Calculated properties

| Crystal | Space group | Theory | Valence-band separation Ev1 − Ev2 within the VBM spin channel [eV] |
|---|---|---|---|
| CsCmPo2 | R-3m | r²SCAN+rVV10 | 0.00 |